Crystal; Symmetry; Case; Theory; Remark; Result
tetragonal scheelite VBiO4; No. 88; -; WC; -; calculated smallest direct gap 2.187 eV
Al4Sb3Se; No. 65; cell parameters taken from Sc4Sb3Se; AM05; -; density of states within about 0.2 eV of the Fermi level 0.463 states/eV per atom
AgTcF6; No. 148; -; PET-MAD-S 1.6 (machine-learned potential); -; volume 14.5 Å³ per atom
SrBa2Br6; No. 189; -; vdW-DF3-opt2; without LO-TO splitting; highest zone-center phonon 146 cm⁻¹
CdPdSr2; No. 123; -; SCAN; -; calculated band gap 0.00 eV
Ga2In2STe5; No. 8; -; DFT-r2SCAN; -; volume 33.0 Å³ per atom
Co2Mn2TiZr; No. 20; -; DFT-r2SCAN; doubtful: it includes the strain energy of another functional's geometry; formation energy -0.19 eV per atom
K2NiF4-type Ca2GeO4; No. 139; -; RPA@r2SCAN; -; formation energy -2.74 eV per atom
Ni6TiSb; No. 123; -; MACE-MPA-0 (machine-learned potential); -; lowest optical phonon at the zone centre (negative if imaginary) 106.6 cm⁻¹
Zn2CdMgO4; No. 160; (11-20)-plane biaxial strain: +1%; DFT-r2SCAN; -; strain normal to the (11-20) plane -1.016 %
Ga2Al5P4As3; R3m; +1% biaxial strain in the (10-10) plane; DFT-PBEsol; -; calculated band gap 0.99 eV
IrRhSrGe2; No. 119; (110)-plane biaxial strain: +1%; N12; -; "density of states within about 0.2 eV of the Fermi level 0.303 states/eV per atom; energy relative to the unstrained cell 2.258 meV/atom; mean in-plane stress, positive in tension 2.176 GPa"